First-principles data

Compound, Space group, Functional, Remark, Result
As2In3P, "I-4m2, no. 119", GFN1-xTB (tight binding), -, min. optical phonon freq. at Γ (imag. as negative) 23.70 cm⁻¹
Be3HgS2Te2, "R3m, no. 160", PBEsol+D3(BJ), -, electron effective mass m* 0.21 mₑ
ReS4Ti, "P-6m2, no. 187", rev-vdW-DF2, -, density of states within about 0.2 eV of the Fermi energy 0.723 states/eV per atom
PbSc2SnO6, P4/mmm, PET-OMat-S (machine-learned potential), without LO-TO splitting, maximum zone-center phonon frequency (no LO-TO splitting) 655 cm⁻¹